First-principles data

| Crystal | Symmetry | Case | Theory | Surface energy [J/m²] |
|---|---|---|---|---|
| Pt2AgCu3 | Amm2 | (010) surface plane, 3.7 Å film | DFT-PBEsol | 1.74 |
| ordered Mg0.5Zn0.5O | Pmc21 | (010) surface plane, 16.8 Å film | MACE-MPA-0 (machine-learned potential) | 1.22 |
| wurtzite indium antimonide | - | (10-10) surface plane, 8.1 Å film | SevenNet-l3i5 (machine-learned potential) | 0.26 |
| LuF3 (lutetium fluoride) | P-3c1 | (0001) surface plane, 3.4 Å film | DFT-PBEsol | 0.47 |